Calculated properties

CHGNet 0.3.0 (machine-learned potential) gives orthorhombic TaNb2Cr2Mo in Cmmm, No. 65 (+2.4% biaxial strain in the (010) plane) a volume of 16 Å³ per atom.

GGA-PBEsol predicts that MgTeO4 in I-4 has an electron effective mass of 0.77 electron masses.

HSE gives tetragonal Ti4MoRu3 in P4/mmm, No. 123 (remark: doubtful: it includes the strain energy of another functional's geometry) a formation energy of -0.8 eV per atom.

r²SCAN gives Co2Cu2Al in I4/mmm (remark: doubtful: it relaxed to a cell whose proportions differ from the given one's by over 8%) a magnetic moment of 0.6 μB per atom.

GGA-PBEsol predicts that orthorhombic Er2Ni2Sn in Immm, No. 71 (remark: not the ground state) has a formation energy of -0.6 eV per atom.

MS2 predicts that hexagonal SrPt6B2 in P6/mmm, No. 191 has a density of states within about 0.2 eV of the Fermi level of 0.277 states/eV per atom.

GGA-PBEsol predicts that orthorhombic ordered Cd0.5Hg0.25Zn0.25S in Amm2, No. 38 (remark: doubtful) has a static dielectric constant of 12.

GGA-PBEsol gives tetragonal AlB4N5 in I-4, No. 82 an elastic constant C13 of 198.8 GPa, an elastic constant C33 of 615.7 GPa, an elastic constant C44 of 328.9 GPa, a Poisson's ratio (Hill average) of 0.182, a Vickers hardness (empirical estimate) of 40.56 GPa and a longitudinal speed of sound in a polycrystal of 14.08 km/s.